Computed values

Compound  Space group  System  Method  Result
Ta2Si3C5  Cm  As_{C} (site 2 of 5), 1/15 substitution  r2SCAN  DOS within ~0.4 eV of EF 0.216 states/eV per atom
C14 Mg2Y  -  Sr_{Y}, doped with 25% strontium  PBE  DOS within ~0.4 eV of EF 0.988 states/eV per atom
LiBC5  Amm2  B_{C}^0 (site 1 of 3), simulation box of 28 atoms  WC  DOS within ~0.4 eV of EF 0.074 states/eV per atom
W3Mo5  Pmmm  neutral Mo vacancy (site 1 of 4), 32-atom cell  PBE  DOS within ~0.4 eV of EF 0.606 states/eV per atom
spinel iron thioindate  -  -  PBEsol  DOS within ~0.4 eV of EF 0.393 states/eV per atom; spin polarization near the Fermi level -96.43 %; largest local spin magnetic moment μ_spin 3.252 μB
Ga2AlPSb2  P3m1  V_{Sb}^0 (next to 4 Ga), simulation box of 24 atoms  PBEsol  DOS within ~0.4 eV of EF 0.159 states/eV per atom
zirconium tungsten titanium carbide Zr3WTiC5  R3m  -  PBE  DOS within ~0.4 eV of EF 0.251 states/eV per atom
Sn2GeTe5Se  -  sheet  LDA  DOS within ~0.4 eV of EF 0.489 states/eV per atom; mixing enthalpy ΔH_mix with respect to Sn2GeSe6 and Sn2GeTe6 in the same 2D structure 16.83 meV/atom
Ti2MoWH2  Cm  neutral B interstitial, 24-atom cell  PBEsol  DOS within ~0.4 eV of EF 0.534 states/eV per atom
PtSeTe  P3m1  -  PBE  DOS within ~0.4 eV of EF 0.309 states/eV per atom
tin (Sn)  P63/mmc  Sb_{Sn} (site 1 of 2), doped with 3.12% antimony  PBEsol  DOS within ~0.4 eV of EF 0.157 states/eV per atom
tantalum niobium molybdenum carbide Ta4Nb3MoC6  Pm  -  PBE  DOS within ~0.4 eV of EF 0.316 states/eV per atom